HfO$_2$(001) (monoclinic, hydroxylated, bridging OH at 7.6 nm⁻²), surface Hf atom (bonded to 6 O, and to N of the adsorbate; 1.1 Å below the adsorbate-free surface's top heavy atom) beside intact adsorbed pyridine, surface coverage 0.95 nm⁻² by r²SCAN ΔSCF on r²SCAN+rVV10 geometries (remark: its lab check passed, but had no case like this; less sure for a transition metal in a compound) => Hf 4f7/2 binding energy shift relative to the substrate peak -0.07 eV, initial-state Hf 4f7/2 chemical shift referenced to the substrate signal -0.22 eV, relaxation contribution to the Hf 4f7/2 chemical shift with respect to the substrate peak 0.15 eV
amorphous SiO$_2$ surface at a coverage of 4.1 OH per nm², Hf atom (in C12H28HfO4; bonded to 4 O, and to O of the surface) of reacted Hf(OiPr)4 (split into C9H21HfO3 (on O) and C3H7O (on Si)), surface coverage 0.34 nm⁻² by PBEsol ΔSCF on r²SCAN+rVV10 geometries (remark: not checked against measurements; one small patch, and a learned potential made the glass; the surface is metastable, as it has a lower form; other products may be lower; less sure for a transition metal in a compound) => core-level Hf 4f7/2 binding-energy shift (relative to Hf bonded to 4 O in gaseous Hf(OiPr)4) 0.04 eV